Simulation summary

Sr2Ni4InSb3 (P-4m2) | r2SCAN | interband ε2 at 0.5 eV: 45 | interband ε2 at 0.75 eV: 27 | interband ε2 at 1 eV: 22 | interband ε2 at 1.25 eV: 15 | interband ε2 at 1.5 eV: 14 | interband ε2 at 2 eV: 10
Sr2Pd4PtSb3 (P-4m2) | r2SCAN | interband ε2 at 0.5 eV: 58 | interband ε2 at 0.75 eV: 32 | interband ε2 at 1 eV: 17 | interband ε2 at 1.25 eV: 15 | interband ε2 at 1.5 eV: 16 | interband ε2 at 2 eV: 14
SrCuSn4 (P21/m) | r2SCAN | interband ε2 at 0.5 eV: 73 | interband ε2 at 0.75 eV: 53 | interband ε2 at 1 eV: 46 | interband ε2 at 1.25 eV: 39 | interband ε2 at 1.5 eV: 38 | interband ε2 at 2 eV: 27
Ba3CaMg4 (P4/mmm) | r2SCAN | interband ε2 at 0.5 eV: 57 | interband ε2 at 0.75 eV: 37 | interband ε2 at 1 eV: 15 | interband ε2 at 1.25 eV: 9.7 | interband ε2 at 1.5 eV: 10 | interband ε2 at 2 eV: 13